Computed values

According to r²SCAN+rVV10, the band of the antisymmetric C-H stretch of CH3 bonded to C (the lower in wavenumber of 2 such; 2 modes per cell) at the reacting site after the step O-H* + Hf(MeCp)2Me(OMe) → O-Hf(MeCp)2(OMe)* + CH4 on OH-terminated α-cristobalite SiO₂(101) with 4.9 single Si-OH groups per nm² (1.6 nm² surface cell) (remark: not checked against measurements; the product may have lower forms) has an infrared intensity (per cell, field normal to the surface) of 0.3 km/mol.

According to r²SCAN+rVV10, a C atom (in C7H6O; bonded to 3 C) of reacted benzaldehyde (inserted into a surface Si-Si bond) on (2×1)-reconstructed Si(100) surface with one Si–OH and one Si–H per dimer, all Si–OH on the same side of the row (coverage = 0.85/nm2) (remark: other products may be lower) has a shortest bond length C-C of 1.39 Å, a longest bond length C-C of 1.50 Å and a height above the adsorbate-free surface's top heavy atom of 1.2 Å.

According to ωB97M-V//ωB97X-D3(BJ), gaseous EtCp⁺ (triplet, cation of: ethylcyclopentadienyl radical) (remark: the singlet is spin-contaminated, so the true gap may differ much; a ground state's spin is unsure) has an electronic energy of the singlet relative to the triplet of -0.08 eV.

According to r²SCAN+rVV10 with PBEsol's Born charges and ε∞, perovskite (SrTiO₃)_4 containing 1 substitutional Hf at Ti positions ((111) film at +2% biaxial strain, space group P1, pseudocubic axes a ≤ b ≤ c, single domain at 0 K and fixed strain) (remark: this method missed its lab check; for one orientation of the dopants; the cell is polar, so this may be a frozen ferroelectric's response; omits the quantum motion that keeps real SrTiO3 non-polar) has a lowest principal static permittivity of 42.0, a middle principal static permittivity of 64.7 and a highest principal static permittivity of 77.0.

According to HSE06 ΔSCF on r²SCAN geometries, a Ga atom (neighbours O at 1.84, 1.86 and 1.88 Å; H at 1.72 and 1.91 Å; nearest metal In at 3.02 Å; 1.72 Å from the defect) at an O vacancy holding two H (charge 0; as two H on metals; the missing O was bonded to 2 In and 2 Ga; nearest metals Ga at 1.7 Å, Ga at 2.2 Å, In at 2.4 Å, In at 2.4 Å and Zn at 3.6 Å) in amorphous In-Ga-Zn oxide (In:Ga:Zn = 4:2:3) (remark: not checked against measurements; a learned potential made the glass) has a core-level Ga 2p binding-energy shift (relative to its element's mean in the defect-free film) of 0.21 eV.

At the B2GP-PLYP-D3(BJ)//ωB97X-D3(BJ) level, gaseous SnBr3 (name: tin tribromide) (remark: not checked against measurements) shows a vertical ionization energy of 9.00 eV, an adiabatic ionization energy of 8.23 eV, a vertical electron affinity of 3.31 eV, an adiabatic electron affinity of 4.04 eV and an anion vertical detachment energy of 4.40 eV.

At the rev-vdW-DF2 level, the surface reaction MoI₄_ads → MoI₃_ads + I_ads on tetragonal MoSi₂(110) terminated by both Mo and Si atoms (remark: this method puts whole depositions too far uphill) shows a reaction energy (each species adsorbed separately) of 0.32 eV.

At the transition-state theory on HSE06-D3(BJ)//r²SCAN+rVV10 level, SiCl4 adsorbed on bare Ge(100) in the p(2×2) buckled-dimer reconstruction (surface cell area 1.28 nm²) (remark: not checked against measurements) shows a Arrhenius activation energy of molecular desorption (250 °C) of 0.52 eV, a log10 of the rate constant of molecular desorption in s⁻¹ (150 °C) of 9.3, a log10 of the rate constant of molecular desorption in s⁻¹ (250 °C) of 10.5, a log10 of the rate constant of molecular desorption in s⁻¹ (350 °C) of 11.3 and a log10 of the rate constant of molecular desorption in s⁻¹ (450 °C) of 11.9.